Computed values

- fluorite CdF2 [Fm-3m], (111) surface, 12.7 Å film: DFT-PBE ionization energy 8.3 eV [observed: CdF2 (Fm-3m): ionisation energy 11.7 eV (photoemission threshold, Ar-sputtered and annealed surface, UPS)]
- InP (indium(III) phosphide), (110)-oriented film, slab thickness of about 8 Å: BLYP ionization energy 4.9 eV